Calculations on the rearranged defect that replaces one Al with O in Al<sub>3</sub>Ni in Pnma with LAK + defect scattering theory (remark: not checked against measurements) yield an orientationally averaged specific residual resistivity (dilute limit) of 51.5 μΩ cm per at.%.